Computed values

Task: estimate the r²SCANh result for the neutral Te vacancy (V_Te) in Na₃SbTe₃ (P2₁3, cubic) (Te-rich).
Answer: formation enthalpy 1.69 eV

Task: estimate the r²SCAN result for a neutral N vacancy in antiperovskite Mg3AsN (Pm-3m) (N-rich).
Answer: formation enthalpy 4.38 eV

Q: What does r²SCAN+U give for a neutral Ni vacancy in Ni2GeO4 (Fd-3m) (Ni-rich)?
A: The formation enthalpy is 5.00 eV.

Task: estimate the r²SCAN+D4 result for a neutral Se vacancy in GaGeSe (R-3m) (Se-rich).
Answer: formation enthalpy 3.48 eV

Task: estimate the r²SCAN result for the neutral Mg vacancy (V_Mg) in AlRh₂Mg₃ (Fd3̄m, cubic) (Mg-rich).
Answer: formation enthalpy 2.14 eV

Task: estimate the r²SCAN result for a neutral Pr vacancy in PrIr2Ga2 (P4/nmm) (Pr-rich).
Answer: formation enthalpy 4.66 eV

Task: estimate the r²SCAN result for a neutral Ca vacancy in Ca3Pd2 (R-3) (Ca-rich).
Answer: formation enthalpy 1.51 eV

Task: estimate the r²SCAN result for the neutral Cd vacancy (V_Cd) in CdAsP (I2₁2₁2₁, orthorhombic) (Cd-rich).
Answer: formation enthalpy 2.53 eV

Task: estimate the r²SCAN result for the neutral N vacancy (V_N) in Zr₂Hf₃N₄ (C2/m, monoclinic) (N-rich).
Answer: formation enthalpy 3.72 eV

Task: estimate the r²SCAN result for the neutral O vacancy (V_O) in PdCdO₂ (Pmna, orthorhombic) (O-rich).
Answer: formation enthalpy 2.82 eV

Q: What does r²SCAN give for the neutral O vacancy (V_O) in GdBaO₂ (R3̄m, rhombohedral) (O-rich)?
A: The formation enthalpy is 6.84 eV.

Q: What does r²SCAN+rVV10 give for the neutral Mg vacancy (V_Mg) in ordered Mg₀.₇₅Cd₀.₂₅Se (P4̄3m, cubic) (Mg-rich)?
A: The formation enthalpy is 5.70 eV.

Q: What does r²SCAN+U give for a neutral Mn vacancy in ZnMnSi2O6 (C2/c) (Mn-rich)?
A: The formation enthalpy is 4.55 eV.

Task: estimate the r²SCAN+rVV10 result for the neutral Hg vacancy (V_Hg) in ordered Hg₀.₄Cd₀.₄Zn₀.₂Te (Cm, monoclinic) (Hg-rich).
Answer: formation enthalpy 1.44 eV

Q: What does r²SCAN+rVV10 give for the neutral Cd vacancy (V_Cd) in InCd₂AgSe₄ (I4̄2m, tetragonal) (Cd-rich)?
A: The formation enthalpy is 3.02 eV.

Task: estimate the r²SCAN+rVV10 result for the neutral Sr vacancy (V_Sr) in Pd₃SrLi₉ (C2/m, monoclinic) (Sr-rich).
Answer: formation enthalpy 1.06 eV